r2SCAN+U gives EuPdHg2 [Cmcm, orthorhombic] a valence energy difference E(3+) − E(2+) of 1.09 eV per ion and a volume contraction on going from the divalent to the trivalent state of 5.8 %.